crystal	system	method	remark	ΔETS (vs. separated reactants) [eV]	barrier height measured from the adsorbed state [eV]	increase in TS energy caused by the inhibitor, relative to the uninhibited surface, each at its best site [eV]	ΔEr for forming the adsorbed products from the non-interacting reactants [eV]	energy of the separated products relative to the separated reactants [eV]
a-SiO2 with a surface OH coverage of 4.1 per nm²	reaction O-H* + MoCl5 → O-MoCl4* + HCl at a full inhibitor layer of pivalic acid (bound by tBuCOOH + OH* → C5H9O2* + H2O; 2.8 per nm²), 1.45 nm² cell	HSE06-D3(BJ)//r²SCAN+rVV10	not checked against measurements; one patch of a glass that a learned potential made; the slab has a lower form	1.00	1.97	1.51	-0.70	-0.42